{"compound": "GaBNAs", "space_group": "No. 187", "method": "rev-vdW-DF2", "single-crystal elastic constant C33 [GPa]": 23.67, "single-crystal elastic constant C44 [GPa]": 5.90, "ν_VRH": 0.252}
{"compound": "HfPt5Al", "space_group": "No. 123", "method": "DFT (PBEsol)", "single-crystal elastic constant C33 [GPa]": 300.5, "single-crystal elastic constant C44 [GPa]": 109.7, "ν_VRH": 0.304, "vL (polycrystal) [km s⁻¹]": 4.467, "isotropic aggregate VS [km s⁻¹]": 2.371, "θD^el [K]": 313.7}
{"compound": "SrCa2LaRh", "space_group": "No. 123", "method": "DFT (PBEsol)", "single-crystal elastic constant C33 [GPa]": 73.96, "single-crystal elastic constant C44 [GPa]": 16.89, "Drude ħω_p (rms average over x, y and z) [eV]": 2.840, "unscreened plasma energy in the basal plane [eV]": 2.846, "c-axis Drude plasma frequency [eV]": 2.828, "⟨ρλ⟩ (orientational average) [10⁻¹⁶ Ω m²]": 22.15}
{"compound": "SnIn2Se4", "space_group": "No. 166", "method": "rVV10", "single-crystal elastic constant C33 [GPa]": 45.47, "single-crystal elastic constant C44 [GPa]": 10.06, "ν_VRH": 0.341}
{"compound": "Rb2ZnGeTe4", "space_group": "I-42m", "method": "PBE0", "single-crystal elastic constant C33 [GPa]": 54.88, "single-crystal elastic constant C44 [GPa]": 7.14, "ν_VRH": 0.265, "vL (polycrystal) [km s⁻¹]": 2.480, "isotropic aggregate VS [km s⁻¹]": 1.401, "θD^el [K]": 141.8}
{"compound": "AgCu2Sn2", "space_group": "No. 187", "method": "DFT-LDA", "single-crystal elastic constant C33 [GPa]": 183.2, "single-crystal elastic constant C44 [GPa]": 8.16, "ν_VRH": 0.441}
{"compound": "SrTi2C2", "space_group": "No. 139", "method": "DFT (PBEsol)", "single-crystal elastic constant C33 [GPa]": 136.5, "single-crystal elastic constant C44 [GPa]": 2.02, "ν_VRH": 0.358}
{"compound": "SrHfCu4Al2", "space_group": "P-6m2", "method": "DFT (PBEsol)", "single-crystal elastic constant C33 [GPa]": 94.24, "single-crystal elastic constant C44 [GPa]": 32.31, "ν_VRH": 0.267, "vL (polycrystal) [km s⁻¹]": 4.437, "isotropic aggregate VS [km s⁻¹]": 2.502, "θD^el [K]": 320.5}
{"compound": "Sc2CoAl8", "space_group": "P4/mmm", "method": "DFT (PBEsol)", "single-crystal elastic constant C33 [GPa]": 200.3, "single-crystal elastic constant C44 [GPa]": 75.61, "ν_VRH": 0.203, "vL (polycrystal) [km s⁻¹]": 7.658, "isotropic aggregate VS [km s⁻¹]": 4.675, "θD^el [K]": 607.2}
{"compound": "HfZrPtTe6", "space_group": "No. 156", "method": "rVV10", "single-crystal elastic constant C33 [GPa]": 41.64, "single-crystal elastic constant C44 [GPa]": 16.19, "ν_VRH": 0.251}
{"compound": "HfV2C2", "space_group": "No. 166", "method": "HSE06 hybrid DFT", "single-crystal elastic constant C33 [GPa]": 475.3, "single-crystal elastic constant C44 [GPa]": 85.51, "ν_VRH": 0.272, "vL (polycrystal) [km s⁻¹]": 6.827, "isotropic aggregate VS [km s⁻¹]": 3.822, "θD^el [K]": 562.9}
{"compound": "CaTiIr", "space_group": "P4/nmm", "method": "DFT (PBEsol)", "single-crystal elastic constant C33 [GPa]": 71.62, "single-crystal elastic constant C44 [GPa]": 16.60, "Drude ħω_p (rms average over x, y and z) [eV]": 2.992, "unscreened plasma energy in the basal plane [eV]": 3.435, "c-axis Drude plasma frequency [eV]": 1.801, "⟨ρλ⟩ (orientational average) [10⁻¹⁶ Ω m²]": 14.57}
{"compound": "TiAu2", "space_group": "No. 129", "method": "DFT (PBEsol)", "single-crystal elastic constant C33 [GPa]": 226.4, "single-crystal elastic constant C44 [GPa]": 84.40, "Drude ħω_p (rms average over x, y and z) [eV]": 4.135, "unscreened plasma energy in the basal plane [eV]": 4.697, "c-axis Drude plasma frequency [eV]": 2.678, "⟨ρλ⟩ (orientational average) [10⁻¹⁶ Ω m²]": 14.61}
{"compound": "Cs3AsO4", "space_group": "No. 173", "method": "DFT (PBEsol)", "single-crystal elastic constant C33 [GPa]": 14.29, "single-crystal elastic constant C44 [GPa]": 5.49, "ν_VRH": 0.336, "vL (polycrystal) [km s⁻¹]": 1.600, "isotropic aggregate VS [km s⁻¹]": 0.795, "θD^el [K]": 86.63}
{"compound": "Rb2PdF6", "space_group": "No. 164", "method": "vdW-DF2", "single-crystal elastic constant C33 [GPa]": 41.45, "single-crystal elastic constant C44 [GPa]": 9.32, "ν_VRH": 0.314, "vL (polycrystal) [km s⁻¹]": 3.339, "isotropic aggregate VS [km s⁻¹]": 1.738, "θD^el [K]": 224.5}
{"compound": "Ta2V3Cu", "space_group": "No. 166", "method": "HSE06 hybrid DFT", "single-crystal elastic constant C33 [GPa]": 385.4, "single-crystal elastic constant C44 [GPa]": 84.24, "ν_VRH": 0.322, "vL (polycrystal) [km s⁻¹]": 5.391, "isotropic aggregate VS [km s⁻¹]": 2.762, "θD^el [K]": 377.6}